Simulation summary

1. Pr2NiO3F2 [Cccm]: r2SCAN+U ΔEf -3.27 eV/atom
2. Au1 Rb1 Te1 [Pmma]: HSE06 with spin-orbit coupling difference between the direct and fundamental band gaps (HSE06+SOC) 0.00 eV, HSE06 band gap reduction due to spin-orbit coupling 0.13 eV